Calculated properties

Formula; Symmetry; Case; Theory; Remark; Result
ScVAlAs; #31; (100) facet, 5.6 Å slab; MACE-MPA-0 (machine-learned potential); -; surface energy per unit area 1.02 J/m2
Ni4BiAs3P4; #1; -; AM05; doubtful: it includes the strain energy of another functional's geometry; enthalpy of formation -0.27 eV per atom